DFT results

## CsSnI3 (P4/mbm)
r²SCAN results
electron density-of-states effective mass: 0.352 m₀
smallest principal value of the conduction-band effective mass tensor: 0.056 m₀
electron effective mass in the heaviest direction: 0.989 m₀
splitting between the lowest and next conduction bands at the conduction band minimum: 0.23 eV
valence-band DOS effective mass: 0.086 m₀
hole effective mass in the lightest direction: 0.074 m₀

## Bi2LaO4I (P4/mmm)
r²SCAN results
formation enthalpy: -2.05 eV atom⁻¹

## Y2YbLa2 (R-3m)
r²SCAN results
formation enthalpy: 0.04 eV atom⁻¹

## P4S5 (P21/m)
DD-r2SCANH results
computed band gap: 3.63 eV

## PtLu (Pm-3m)
r²SCAN results
solar absorptance of a flat surface: 32 %
negative of the ratio of the real to the imaginary part of the permittivity at 633 nm: 1.19
reflectance (633 nm): 68 %
visible light transmittance of a film 10 nm thick: 51 %
reflectance difference between polarizations at 633 nm: 0 points
second-highest principal plasma energy divided by the highest: 1

## Y4SnCN2 (P3m1)
GGA-PBE results
total magnetic moment per atom: 0.00 μB per atom

## HfO5Cl2 (C2221)
r²SCAN results
total magnetic moment per atom: 0.00 μB per atom

## willemite-II Si3N4
HSE results
computed Eg^dir: 5.71 eV
measured: Si3N4 (c (cubic), Fd-3m): band gap = 4.8 eV

## PdSrGe3 (I4mm)
r2SCAN with the coupling to phonons results
electronic specific heat coefficient γ calculated with r2SCAN: 5.79 mJ/(mol K²)

## LaMg2Ga2 (I4/mmm)
GGA-PBEsol results
computed band gap: 0.00 eV

## MoTe4I (P-1)
r2SCAN, averaged at 300 K results
mean hole effective mass mh*: 0.67 m₀

## Sc2HfZrSb2 (P-4m2)
r²SCAN results
D_calc: 7.25 g/cm3
E_compound − E_competing phases: 17 meV/atom
cohesion energy: 5.00 eV atom⁻¹
D(EF): 0.86 per eV per atom